DFT results

barium copper cadmium sulfide (Ba2Cu2Cd2S5) [C2/m, No. 12] / HISS / volume per atom 23 A^3/atom
rubidium lead iridium hydride (RbPbIrH6) [P3m1, No. 156] / PET-OMAD-S (machine-learned potential) (remark: without LO-TO splitting) / highest-frequency Γ mode without LO–TO splitting 2042 cm^-1
As2CdMgP2Sn2 [P1, No. 1], uniaxial [100] strain of +3% / LAK / calculated Eg (direct) 1.196 eV
CrB-type SiY [Cmcm, No. 63], +1.5% biaxial strain parallel to (100) / WC / DOS near EF (about ±0.2 eV) 0.573 states/eV per atom / mean magnitude of the group velocity on the Fermi surface 4.129 10⁵ m/s
indium gallium aluminum antimonide (InGaAl3Sb5) [R3m, No. 160] / AK13 / me* 0.10 m_e
HfS2Te2Zr [P-3m1, No. 164], +0.5% biaxial strain parallel to (0001) / r²SCAN-L / DOS near EF (about ±0.2 eV) 0.285 states/eV per atom
vanadium molybdenum nitride (VMo3N4) [P-6m2, No. 187], shear strain of +2.4% between the [0001] and [1-100] directions / HSE06 / calculated energy gap 0.0 eV
PtV2Si2 [P4/mbm] / MACE-MPA-0 (machine-learned potential) / polycrystalline shear modulus in the Voigt-Reuss-Hill approximation 87.80 GPa / Hill-averaged Young's modulus 223.8 GPa / elastic stiffness constant C11 329.9 GPa / elastic stiffness constant C12 119.5 GPa / elastic stiffness constant C13 128.9 GPa / elastic stiffness constant C33 165.7 GPa